First-principles data

Rh2WMg (No. 123), under biaxial strain of +1.5% in the (100) plane | LDA | DOS near E_F (about ±0.2 eV) 0.662 states/eV per atom | average Fermi velocity 4.990 10⁵ m/s